Simulation summary

Within mBJ, Mo1 O8 Sr1 Tl2 W1 in R3m (remark: doubtful) is found to have an electron band mass of 3.17 m₀.

Within PBEsol, Al1 Ga1 In5 P7 in R3m ((0001) biaxial strain, ε = +1.2%) is found to have an electron band mass of 0.09 m₀.